First-principles data

Crystal & Space group & Case & Functional & Density of states within about 0.4 eV of the Fermi level [states/eV per atom] & Spin polarisation near the Fermi level [%] & Net spin moment of the cell [μB] & Largest spin moment on one atom [μB] \\
\hline
TiRh2Ni & P4/mmm, tetragonal & neutral nickel on the titanium site, simulation box of 32 atoms & HISS & 0.356 & -17.37 & 11.87 & 1.235 \\